Ba2Ir3O9 (I23)
functional: r2SCAN+rVV10
remark: doubtful: it includes the strain energy of another functional's geometry
formation energy: -1.62 eV/atom

V$_{11}$Ir (C2/m), neutral vanadium vacancy (site 4 of 5), 24-atom cell
functional: optB88-vdW
mean density of states in a window of roughly ±0.4 eV centred on E$_{F}$: 1.296 states/eV per atom

ordered Sr$_{0.5}$Ca$_{2.5}$Zn$_{2}$ (P4/mmm), (101) slab, 10.8 Å film
functional: GGA-PBEsol
E$_{surf}$: 0.78 J/m^2

Hf3SnSe6Te2 (Cm)
functional: r2SCAN+D3(BJ)
average spacing between neighboring layers: 6.434 angstrom